Simulation summary

Formula & Space group & System & Method & Remark & Result \\
\hline
zincblende SiGe & - & gallium incorporated on the silicon sublattice neighboring an interstitial oxygen atom, an ordered alloy, charge -1, Cs symmetry, local vibrational mode: the highest of 3, mainly a stretch of Si-O & PBEsol at r2SCAN's lattice & - & harmonic mode frequency ω (64-site supercell, Brillouin zone sampled at one point) 955 1/cm \\
α-cristobalite SiO2(101) with 4.9 single silanols per nm² & - & band of the antisymmetric Hf-Cl stretch of Cl bonded to Hf (one mode per cell) at the reacting site before the step O-HfCl3* + H2Se → O-HfCl2(SeH)* + HCl (earlier: HfCl4 binds at O-H and loses Cl as HCl), 1.6 nm² cell & r2SCAN+rVV10 & such values missed their lab check in r2SCAN+rVV10; less sure, as it couples to atoms that were held & harmonic wavenumber 355 1/cm; harmonic vibrational frequency upon H-to-D isotopic substitution 353 1/cm \\
H-terminated Si(111) (apart from the reaction site) & - & band of the Si-Si stretch of SiH bonded to two Cl and Si (mixed with the symmetric Si-Cl stretch of Cl bonded to Si; motion of the slab's own bonds; one mode per cell) at the reacting site after the step SiH2Cl2(g) → SiHCl2* + H* (at two neighbouring top atoms (bare Si and bare Si)), cell area 1.2 nm² & rev-vdW-DF2 & the product may have lower forms; less sure, as it couples to atoms that were held & harmonic wavenumber 416 1/cm \\
adsorbate-free Ru(0001) & - & band of the symmetric C-H stretch of CH3 bonded to Si (one mode per cell) at the reacting site before the step SiMe3* → SiMe2* + Me* (earlier: SiMe3(NMe2) dissociates at its bond to NMe2), cell area 1.0 nm² & rev-vdW-DF2 & such values missed their lab check in r2SCAN+rVV10 & harmonic wavenumber 2907 1/cm \\
ZrHfO₄ & Pc & lanthanum incorporated on the hafnium sublattice neighboring an interstitial hydrogen atom, polar orthorhombic phase, Hf and Zr in alternate (001) planes, charge -2, C1 symmetry, local vibrational mode: the 3rd highest of 3 & HSE06 at r2SCAN's lattice & - & harmonic wavenumber 1145 1/cm \\
hydroxylated (001)-oriented monoclinic ZrO₂ surface with 7.5 × 10¹⁴ bridging OH/cm² & - & band of the bend of OH bonded to two Zr (mixed with the rock of CH3 bonded to Si; the lower in wavenumber of 2 such; 3 modes per cell) at the reacting site after the step O-H* + SiMe3(NMe2) → O-SiMe3* + HNMe2, cell area 1.1 nm² & rev-vdW-DF2 & such values missed their lab check in r2SCAN+rVV10; the product may have lower forms; less sure, as it couples to atoms that were held & harmonic band position averaged over modes with intensities as weights 637 1/cm \\
GaAs & - & beryllium incorporated on the gallium sublattice neighboring a gallium antisite on the arsenic site, charge -1, C3v symmetry, local vibrational mode: the 2nd highest of 2 & RPBE at r2SCAN's lattice & may lie within the host's longitudinal optical band & harmonic mode frequency ω (64-site supercell, Brillouin zone sampled at one point) 293 1/cm \\
4H-SiC & - & magnesium incorporated on the silicon sublattice neighboring titanium incorporated on the silicon sublattice, 4H polytype, charge -1, C1 symmetry, local vibrational mode: the 2nd highest of 4, mostly of atoms other than the defect's Mg, in a phonon gap & RPBE at r2SCAN's lattice & its lab check passed, but had no case like this & harmonic wavenumber 677 1/cm \\
β-Si₃N₄(0001) covered with NH₂ (6.0 nm⁻²) and NH (6.0 nm⁻²) & - & band of the twist of NH2 bonded to Hf and Si (mixed with the wag of NH2 bonded to Hf and Si; the higher in wavenumber of 2 such; one mode per cell) at the reacting site before the step N-H* + N-Hf(NH2)3* → (N)2Hf(NH2)2* + NH3 (earlier: HfCl4 binds at N-H and loses Cl as HCl, then NH3 replaces the grafted group's Cl with NH2, releasing HCl (three times)), cell area 1.5 nm² & DFT (PBEsol) & such values missed their lab check in r2SCAN+rVV10 & harmonic wavenumber 1009 1/cm \\
Ir(111), with a quarter layer of O in fcc hollows (2×2) & - & band of the bend of CH bonded to two C and Ru (mixed with the C-C stretch of CH bonded to two C and Ru; the 5th highest in wavenumber of 7 such; 7 modes per cell) at the reacting site after the step RuCp2 → C10H9Ru* + H* (RuCp2 dissociates at a C-H bond of a ring), 1.0 nm² cell & DFT (PBEsol) & such values missed their lab check in r2SCAN+rVV10; the product may have lower forms & harmonic band position averaged over modes with intensities as weights 1010 1/cm \\
zinc-blende InP & F-43m & O on P's site next to Si on In's site, charge 0, Cs symmetry, local vibrational mode: the 6th highest of 8, in a phonon gap & r2SCAN meta-GGA & its lab check passed, but had no case like this & harmonic wavenumber 251 1/cm; harmonic vibrational frequency with ¹⁸O substituted for ¹⁶O at the defect O atom 247 1/cm; harmonic frequency with the defect's ²⁸Si replaced by ³⁰Si 250 1/cm \\
adsorbate-free Mo(110) & - & band of the symmetric N-C stretch of CH3 bonded to N (one mode per cell) at the reacting site before the step NMe2* + H* → HNMe2 (earlier: HNMe2 dissociates at a bond to H), cell area 1.1 nm² & DFT (PBEsol) & such values missed their lab check in r2SCAN+rVV10 & harmonic wavenumber 915 1/cm \\
MgO & Fm-3m & B on Mg's site next to a vacancy of O, charge +2, Cs symmetry, local vibrational mode: the 4th highest of 4 & r2SCAN meta-GGA & its lab check passed, but had no case like this & harmonic wavenumber 746 1/cm; harmonic LVM frequency for ¹⁰B instead of ¹¹B at the defect B site 767 1/cm \\
o-HfO₂ & Pca2₁ & carbon incorporated on the oxygen sublattice neighboring carbon incorporated on the oxygen sublattice, charge -2, at a 3-fold site of O and a 4-fold site of O, C1 symmetry, local vibrational mode: the highest of 2, mainly a stretch of C-C & r2SCAN meta-GGA & its lab check passed, but had no case like this & harmonic wavenumber 987 1/cm; ω_harm (both defect ¹²C → ¹³C) 949 1/cm \\
ZnTe & - & tellurium vacancy neighboring an interstitial hydrogen atom, charge +1, C2v symmetry, local vibrational mode: the 3rd highest of 4 found about its light atoms, a bend or wag of H across its bonds to Zn and Zn & r2SCAN meta-GGA & - & harmonic wavenumber 612 1/cm; harmonic mode frequency ω (64-site supercell, Brillouin zone sampled at one point) 607 1/cm; harmonic vibrational frequency of the deuterated defect (H → D) 434 1/cm \\
AlN(101̄0) fully covered with Al–NH₂ and N–H groups (one adsorbate per top-layer Al or N) & - & band of the antisymmetric N-H stretch of NH2 bonded to Al and Hf (one mode per cell) at the reacting site before the step N-H* + N-Hf(NH2)3* → (N)2Hf(NH2)2* + NH3 (earlier: HfCl4 binds at N-H and loses Cl as HCl, then NH3 replaces the grafted group's Cl with NH2, releasing HCl (three times)), cell area 0.9 nm² & DFT (PBEsol) & another conformer than in r2SCAN+rVV10 & harmonic wavenumber 3408 1/cm \\
tetragonal SnO & - & fluorine incorporated on the oxygen sublattice neighboring an interstitial hydrogen atom, charge 0, C2 but nearly C2v symmetry, local vibrational mode: the 3rd highest of 3 & RPBE at r2SCAN's lattice & - & harmonic wavenumber 611 1/cm \\
A-La₂O₃ & - & nitrogen incorporated on the oxygen sublattice neighboring a lanthanum vacancy, charge +1, at a 4-fold site of O, C1 symmetry, local vibrational mode: the highest of 3 & RPBE at r2SCAN's lattice & its lab check passed, but had no case like this & harmonic wavenumber 1017 1/cm \\
hydroxylated α-Al₂O₃(0001) with a bridging OH density of 15.3 nm⁻² & - & band of the C-C stretch of CH2 bonded to two C (mixed with the bend of CH bonded to two C and Ru; one mode per cell) at the reacting site after the step Ru(chd)(CO)3 → Ru(chd)(CO)2* + CO (chd = 1,3-cyclohexadiene), cell area 1.4 nm² & DFT (PBEsol) & such values missed their lab check in r2SCAN+rVV10; the product may have lower forms & harmonic wavenumber 874 1/cm \\
adsorbate-free Pt(111) & - & band of the Mo-O stretch of O bonded to Mo (one mode per cell) at the reacting site after the step MoO2Cl2 → MoO2Cl* + Cl*, cell area 1.1 nm² & r2SCAN+rVV10 & such values missed their lab check in r2SCAN+rVV10; the product may have lower forms & harmonic wavenumber 996 1/cm \\
GaP & - & sulfur incorporated on the phosphorus sublattice neighboring an interstitial hydrogen atom, charge 0, C3v symmetry, further mode above the host's phonon bands: the highest of 2, largest on a P with 4 Ga and 1 H as neighbours & r2SCAN meta-GGA & - & harmonic wavenumber 413 1/cm \\
amorphous InGaZnO4 with 6.9 OH per nm² & - & band of the wag of CH2 bonded to C and Zn (mixed with the rock of CH3 bonded to C; one mode per cell) at the reacting site before the step O-H* + O-ZnEt* → (O)2Zn* + C2H6 (earlier: ZnEt2 binds at O-H and loses Et as C2H6), 1.2 nm² cell & r2SCAN+rVV10 & such values missed their lab check in r2SCAN+rVV10; one small patch, and a learned potential made the glass & harmonic wavenumber 1192 1/cm; harmonic vibrational frequency upon H-to-D isotopic substitution 987 1/cm \\
GaN & - & boron incorporated on the gallium sublattice neighboring scandium incorporated on the gallium sublattice, charge 0, Cs symmetry, local vibrational mode: the 3rd highest of 6, mostly of atoms other than the defect's B, in a phonon gap & HSE06 at r2SCAN's lattice & its lab check passed, but had no case like this & harmonic wavenumber 465 1/cm \\
bixbyite Y₂O₃ & - & germanium incorporated on the yttrium sublattice neighboring an oxygen self-interstitial, charge +2, C1 symmetry, local vibrational mode: the only one found about its light atoms, mainly a stretch of O-O & HSE06 at r2SCAN's lattice & its lab check passed, but had no case like this & harmonic wavenumber 978 1/cm \\
AlAs & - & beryllium incorporated on the aluminum sublattice neighboring an interstitial hydrogen atom, charge 0, C3v symmetry, local vibrational mode: the 5th highest of 5, in a phonon gap & r2SCAN meta-GGA & its lab check passed, but had no case like this & harmonic wavenumber 296 1/cm \\
C & Fd3̄m & carbon self-interstitial, charge -2, Cs symmetry, further mode above the host's phonon bands: the highest of 2, largest on a C with 4 C as neighbours & r2SCAN meta-GGA & the structure may be metastable in r2SCAN & harmonic wavenumber 1432 1/cm \\
clean Ge(001)-2×1 & - & band of the bend of GeH bonded to B and two Ge (mixed with the rock of BH2 bonded to two Ge; the higher in wavenumber of 2 such; one mode per cell) at the reacting site after the step BH3(g) → BH2* + H* (at the two atoms of one dimer (bare Ge and bare Ge)), 2.6 nm² cell & rev-vdW-DF2 & other bonds also changed, which the equation doesn't show; the product may have lower forms & harmonic wavenumber 514 1/cm \\